r²SCAN ΔSCF on r²SCAN+rVV10 geometries run on bare cubic TaN(100), distorted, surface Ta atom (bonded to 5 N, and to F of the adsorbate; 0.5 Å below the adsorbate-free surface's top heavy atom; one of 2 alike) beside reacted CF4 (split into CF2 (on Ta) and 2 × F (on Ta)), coverage 0.65 per nm² (remark: its lab check passed, but had no case like this; the thin slab distorts; the surface is metastable, as it has a lower form; the slab is probably too thin, so it may be 0.4 eV off; its calibration, in a metal, may not carry over; other products may be lower) finished: Ta 4f7/2 core-level binding energy relative to E_F (calibrated against one experimental peak) = 24.37 eV